formula & space group & theory & result \\
\hline
Zr6MnTe2 & P-62m, hexagonal & r2SCAN & energy of formation -0.55 eV per atom \\
MgCo4As2 & P42/mnm & r2SCAN & energy of formation -0.10 eV per atom \\
Rb4DyU3S8 & R-3m, rhombohedral & r²SCAN+rVV10 & site moments without 4f moments (Dy) 0.04 μB; site moments without 4f moments (U) 2.55 μB \\
(NH4)2PtCl6 & Fm-3m & r²SCAN+rVV10 & mean Bader basin volume (N) 14.5 Å³; mean Bader basin volume (H) 2.8 Å³; mean Bader basin volume (Pt) 14.2 Å³; mean Bader basin volume (Cl) 27.4 Å³ \\